Q: What does PET-OMat-S (machine-learned potential) give for NaGeAs (P3m1, #156)?
A: The bulk modulus K is 32 GPa.

Task: estimate the PBEsol result for Ga2AlNP2 (I-4m2).
Answer: bulk modulus K 106 GPa